Calculated properties

RuMg₇Li₈Rb₈O₁₆ (space group Cm, no. 8) was studied in DFT (r2SCAN), where its magnetic moment equals 0.00 μB per atom.
Within r2SCAN0, Mg₃₁AgO₃₂ (space group P4/mmm, no. 123) is found to have a volume of 9.2 Å^3/atom.
Within DFT (r2SCAN), ZrB (space group Pnma) (slab: large) is found to have a H adsorption energy (r2SCAN) of -1.33 eV.
Within r2SCAN+D4, the (0001) surface of Th4C3 (space group R-3m) is found to have a surface energy γ of 0.83 J/m^2.